Calculated properties

Q: What does our DFT code (PBEsol) give for a layer of silicon 20 nm thick, doped with 5×10²⁰ cm⁻³ phosphorus on a substrate with 1×10¹⁸ cm⁻³ indium and annealed at 1250 °C for 0.0035 s?
A: The dopant drive-in distance is 7.92 nm, the sheet resistance is 217 Ω/sq, the dopant roll-off at the junction is 0.960 nm/decade and the electrically active impurity concentration at the surface is 38.5 10¹⁹ cm⁻³.

Task: estimate the DFT code (PBEsol) result for 30 nm As-doped Si layer (1×10²¹ cm⁻³) on a substrate doped with B (1×10¹⁸ cm⁻³) after annealing at 1250 °C for 0.024 s with the interstitial concentration scaled by a factor of 0.8.
Answer: dopant drive-in distance 5.00 nm, sheet resistance 188 Ω/sq, dopant roll-off at the junction 0.598 nm/decade and electrically active impurity concentration at the surface 22.0 10¹⁹ cm⁻³

Q: What does VASP (r2SCAN) with the Fermi model give for the Si junction formed from a 20 nm layer with 1×10²¹ cm⁻³ P over a background of 1×10¹⁷ cm⁻³ B by a 0.001 s drive-in at 1250 °C with the interstitial density multiplied by 2.1?
A: The dopant drive-in distance is 13.3 nm, the sheet resistance is 191 Ω/sq, the dopant roll-off at the junction is 0.892 nm/decade and the electrically active impurity concentration at the surface is 33.8 10¹⁹ cm⁻³.